Simulation summary

## diamond (carbon), Fe in an interstitial position, charge +2
GGA-PBEsol results
remark: from a small supercell, whose images affect the defect strongly
Fe–C distance to the 3 nearest C neighbors: 1.76 Å
Fe–C bond-stretching force constant (3 nearest C neighbours): 23.1 eV/Å²
4th shortest Fe–C interatomic distance: 1.77 Å
spring constant along the line from iron to the 4th closest carbon atom: 20.2 eV/Å²
d(Fe–C) for the 5th–7th nearest C atoms: 1.89 Å
radial spring constant between iron and the 5th to 7th closest carbon atoms: 14.6 eV/Å²